* Si, substitutional Bi adjacent to H at an interstitial site, charge 0, atom: Bi with 4 Si at 2.64 to 2.90 Å, part of the defect: r2SCAN ΔSCF (remark: such values missed their lab check, which had only other elements; one k-point can split like atoms by about 0.3 eV; the frozen core may make Bi's shifts too large) core-level Bi 4f binding-energy shift (relative to Bi on Si's site at charge +1) -0.79 eV, initial-state part of the Bi 4f shift (relative to Bi on Si's site at charge +1) -0.78 eV, final-state (screening) part of the Bi 4f shift (relative to Bi on Si's site at charge +1) -0.01 eV